First-principles data

Task: estimate the PBEsol result for MnLa₂CdO₆ (R3, #146) (ordering with R3 symmetry, 57% of pairs unlike) (remark: doubtful).
Answer: hole mass (harmonic mean over directions) 4.766 m_e

Q: What does rVV10 give for C₁₀H₆Se₂ (P-1, #2) (in the C₁₀H₆S₂ lattice)?
A: The hole mass (harmonic mean over directions) is 1.765 m_e.

Task: estimate the TM result for MgCN₂ (R-3m, #166).
Answer: hole mass (harmonic mean over directions) 1.160 m_e

Task: estimate the rVV10 result for C₉H₉ClO₃ (P2₁, #4) (under 0.5 GPa pressure).
Answer: hole mass (harmonic mean over directions) 2.380 m_e